DFT results

amorphous SiO2 with 4.1 F per nm², etch step (*O)SiF3 + COF2(g) → *OCOF + SiF4(g) (COF2 breaking the last Si-O back bond; once the site has reacted with 2 HF), at the Si that starts bonded to F at 1.56, F at 1.57, F at 1.57 and O at 1.60 Å, whose 1.60 Å bond breaks, 1.45 nm² cell | r2SCAN+rVV10 (remark: one patch of a glass that a learned potential made; one site of one small amorphous model; the surface is metastable, as it has a lower form) | length of the new oxygen–carbon bond in the reaction product 1.33 Å